When a (001) slab of TiW2 [No. 139] (film 4.7 angstroms in thickness) is calculated with r2SCAN+SOC, the surface formation energy is 4.25 J/m2.
We ran SOGGA on a (100) slab of In2AlAs3 [No. 5] (film 18.9 angstroms in thickness) (remark: doubtful: it includes the strain energy of another functional's geometry) and found that its surface formation energy is 0.68 J/m2.
We ran PBEsol on a (100) slab of CaIr2SiGe [No. 129] (film 4.1 angstroms in thickness) and found that its surface formation energy is 1.52 J/m2.
When a (010) slab of Ba4TeI4 [No. 12] (film 7.3 angstroms in thickness) is calculated with HSEsol (remark: doubtful: it includes the strain energy of another functional's geometry), the surface formation energy is 0.37 J/m2.
We ran HSE06 on a (100) slab of V5Cr4 [No. 139] (film 8.7 angstroms in thickness) (remark: doubtful: it includes the strain energy of another functional's geometry) and found that its surface formation energy is 3.65 J/m2.
We ran PET-OMat-S (machine-learned potential) on a (10-11) slab of Ta6Al7 [No. 166] (film 13.1 angstroms in thickness) and found that its surface formation energy is 1.92 J/m2.
We ran r2SCAN on a (100) slab of Sr2Pd [No. 140] (film 14.9 angstroms in thickness) and found that its surface formation energy is 0.36 J/m2.
When a (100) slab of MnNi3 [No. 139] (film 5.2 angstroms in thickness) is calculated with vdW-DF2 (remark: not the ground state; doubtful: it includes the strain energy of another functional's geometry), the surface formation energy is 1.80 J/m2.